Simulation summary

Pb3PtS7Te (R3m) (on the lattice of Sn3PtS7Te) was studied in r2SCAN, where its avg. NN distance r$_{NN}$ equals 2.504 Å and its mean Pb-site bond distance (CN = 6) equals 2.883 Å. Within HSE06, CsOsF$_{6}$ (R$\bar{3}$) (+3% [1$\bar{1}$00] uniaxial strain, lateral dimensions fixed) is found to have an avg. NN distance r$_{NN}$ of 2.047 Å. Au$_{2}$AgZn$_{4}$ (R$\bar{3}$m) (at the lattice parameters of Au$_{2}$CuZn$_{4}$) was studied in r2SCAN, where its avg. NN distance r$_{NN}$ equals 2.553 Å and its mean Ag-site bond distance (CN = 14) equals 2.834 Å. Within r2SCAN+D3(BJ), ordered Hf$_{0.5}$Zr$_{0.5}$STe (Cm) ((100) biaxial strain, ε$_{∥}$ = +2%, ε$_{⊥}$ = 0) is found to have an avg. NN distance r$_{NN}$ of 2.667 Å, a shortest S nearest-neighbour distance of 2.525 Å and a first-shell S bond distance (max.) of 2.577 Å. Cs$_{2}$LaBiS$_{4}$ (P2/m) (at the lattice parameters of Rb$_{2}$LaBiS$_{4}$) was studied in r2SCAN, where its avg. NN distance r$_{NN}$ equals 2.983 Å and its mean Cs-site bond distance (CN = 6) equals 3.397 Å. ordered Sn$_{0.25}$Ge$_{0.625}$Si$_{0.125}$ (P3m1) (+3% [0001] uniaxial strain, lateral dimensions fixed) was studied in r2SCAN, where its avg. NN distance r$_{NN}$ equals 2.522 Å, its shortest Sn nearest-neighbour distance equals 2.584 Å and its first-shell Sn bond distance (max.) equals 2.730 Å. HfNb$_{2}$MoO$_{6}$ (R3) (at the lattice parameters of HfV$_{2}$MoO$_{6}$) was studied in r2SCAN, where its avg. NN distance r$_{NN}$ equals 2.032 Å and its mean Nb-site bond distance (CN = 6) equals 2.095 Å. BiSbSSe2 (P3m1) (on the lattice of InSbSSe2) was studied in r2SCAN+D3(BJ), where its avg. NN distance r$_{NN}$ equals 2.793 Å and its mean Bi-site bond distance (CN = 6) equals 2.861 Å. ScCu$_{2}$NiB (P4/mmm) (at the lattice parameters of ScIr$_{2}$NiB) was studied in r2SCAN, where its avg. NN distance r$_{NN}$ equals 2.171 Å and its mean Cu-site bond distance (CN = 2) equals 2.056 Å. Within r2SCAN, rock-salt NbC (Fm$\bar{3}$m) (shear strain of +1.8% between the [110] and [001] directions) is found to have an avg. NN distance r$_{NN}$ of 2.241 Å, a shortest C nearest-neighbour distance of 2.241 Å and a first-shell C bond distance (max.) of 2.241 Å. SrY$_{2}$O$_{4}$ (Cmcm) (at the lattice parameters of SrSc$_{2}$O$_{4}$) was studied in r2SCAN, where its avg. NN distance r$_{NN}$ equals 2.169 Å and its mean Y-site bond distance (CN = 6) equals 2.194 Å. alpha-Pt$_{2}$Si ((100) biaxial strain, ε$_{∥}$ = +2.4%, ε$_{⊥}$ = 0) was studied in r2SCAN, where its avg. NN distance r$_{NN}$ equals 2.497 Å, its shortest Si nearest-neighbour distance equals 2.497 Å and its first-shell Si bond distance (max.) equals 2.527 Å. Within r2SCAN, In$_{2}$O (P6$_{3}$mc) (at the lattice parameters of Sc$_{2}$O) is found to have an avg. NN distance r$_{NN}$ of 2.320 Å and a mean In-site bond distance (CN = 3) of 2.353 Å. Mg$_{2}$Pt$_{6}$C (Fm$\bar{3}$m) (at the lattice parameters of Mg$_{2}$Rh$_{6}$C) was studied in r2SCAN, where its avg. NN distance r$_{NN}$ equals 2.183 Å and its d$_{avg}$ (Pt site to first-shell neighbours) equals 2.012 Å. HfTiS4 (C2/c) (on the lattice of HfZrS4) was studied in r2SCAN+rVV10, where its avg. NN distance r$_{NN}$ equals 2.484 Å and its mean Ti-site bond distance (CN = 6) equals 2.473 Å. Within r2SCAN, ZnAlPSe (R3m) ((0001) biaxial strain, ε$_{∥}$ = +2.4%, ε$_{⊥}$ = 0) is found to have an avg. NN distance r$_{NN}$ of 2.396 Å, a shortest Zn nearest-neighbour distance of 2.353 Å and a first-shell Zn bond distance (max.) of 2.502 Å. Within r2SCAN, RbSr$_{2}$TaO$_{5}$ (Immm) (at the lattice parameters of RbBa$_{2}$TaO$_{5}$) is found to have an avg. NN distance r$_{NN}$ of 2.297 Å and a mean Sr-site bond distance (CN = 7) of 2.681 Å. Within r2SCAN, NiLi$_{7}$ (Fm$\bar{3}$m) (at the lattice parameters of NiAg$_{7}$) is found to have an avg. NN distance r$_{NN}$ of 2.852 Å and a mean Li-site bond distance (CN = 12) of 2.852 Å. Within r2SCAN, ordered Ta$_{0.5}$Nb$_{0.5}$W$_{0.5}$Mo$_{1.5}$ (Pm) (at the lattice parameters of TaNbWRu$_{3}$) is found to have an avg. NN distance r$_{NN}$ of 2.703 Å and a d$_{avg}$ (Mo site to first-shell neighbours) of 2.879 Å. Within r2SCAN, Mg$_{2}$LaCdP$_{3}$ (P6$_{3}$/mmc) (at the lattice parameters of Mg$_{2}$LaZnP$_{3}$) is found to have an avg. NN distance r$_{NN}$ of 2.576 Å and a mean Cd-site bond distance (CN = 3) of 2.384 Å. Al3AsSb2 (I-4m2) (-3.6% biaxial strain in the (001) plane, other dimensions held) was studied in r2SCAN, where its avg. NN distance r$_{NN}$ equals 2.521 Å, its shortest Sb nearest-neighbour distance equals 2.589 Å and its first-shell Sb bond distance (max.) equals 2.591 Å. In$_{3}$O$_{4}$I (P4/mmm) (at the lattice parameters of Bi$_{3}$O$_{4}$I) was studied in r2SCAN, where its avg. NN distance r$_{NN}$ equals 2.389 Å and its d$_{avg}$ (In site to first-shell neighbours) equals 2.261 Å. Within HSE06, CdY2SiO6 (R-3) (on the lattice of CdLa2SiO6) is found to have an avg. NN distance r$_{NN}$ of 1.960 Å and a mean Y-site bond distance (CN = 3) of 2.251 Å. Within r2SCAN, PdF4 (Fdd2) (+2.4% biaxial strain in the (001) plane, other dimensions held) is found to have an avg. NN distance r$_{NN}$ of 1.889 Å, a shortest Pd nearest-neighbour distance of 1.843 Å and a first-shell Pd bond distance (max.) of 2.048 Å. Within r2SCAN, NaTlS$_{2}$ (P$\bar{6}$m2) (at the lattice parameters of NaTlSe$_{2}$) is found to have an avg. NN distance r$_{NN}$ of 2.639 Å and a d$_{avg}$ (S site to first-shell neighbours) of 2.140 Å. Within HSE06, Rb$_{3}$K$_{3}$TeS$_{2}$Se$_{3}$ (R3) (+1.5% [1$\bar{1}$00] uniaxial strain, lateral dimensions fixed) is found to have an avg. NN distance r$_{NN}$ of 2.880 Å, a shortest Rb nearest-neighbour distance of 3.529 Å and a first-shell Rb bond distance (max.) of 4.506 Å. Within r2SCAN, Pd$_{5}$Ge (C2/m) (at the lattice parameters of Ni$_{5}$Ge) is found to have an avg. NN distance r$_{NN}$ of 2.456 Å and a mean Pd-site bond distance (CN = 12) of 2.488 Å. Ag$_{2}$HgGeS$_{2}$Te$_{2}$ (C2) (-4.5% [010] uniaxial strain, lateral dimensions fixed) was studied in r2SCAN, where its avg. NN distance r$_{NN}$ equals 2.438 Å, its shortest Te nearest-neighbour distance equals 2.596 Å and its first-shell Te bond distance (max.) equals 2.846 Å. LuAuSi (P6$_{3}$/mmc) (at the lattice parameters of LaAuSi) was studied in r2SCAN, where its avg. NN distance r$_{NN}$ equals 2.782 Å and its mean Lu-site bond distance (CN = 12) equals 3.297 Å. MoAlSi (P3$_{2}$12) (at the lattice parameters of TaAlSi) was studied in r2SCAN, where its avg. NN distance r$_{NN}$ equals 2.643 Å and its mean Mo-site bond distance (CN = 12) equals 2.834 Å. Within r2SCAN, HfRuIrTl (F-43m) (on the lattice of HfRuIrAl) is found to have an avg. NN distance r$_{NN}$ of 2.703 Å and a mean Tl-site bond distance (CN = 8) of 2.703 Å. Within r2SCAN, PbCd$_{4}$SeTe$_{4}$ (I4/mmm) (at the lattice parameters of PbSn$_{4}$SeTe$_{4}$) is found to have an avg. NN distance r$_{NN}$ of 3.067 Å and a mean Cd-site bond distance (CN = 6) of 3.162 Å.